Calculated properties

Crystal	System	Method	Remark	C_Q(¹¹⁵In) [MHz]
a-InGaZnO4 at a low density of 5.24 g/cm³	In atom (bonded to 5 O at 2.00 to 2.33 Å), defect-free, melt-quenched sample 1	LAK on r²SCAN geometries	such values missed their lab check, which had only other elements; a learned potential made the glass	344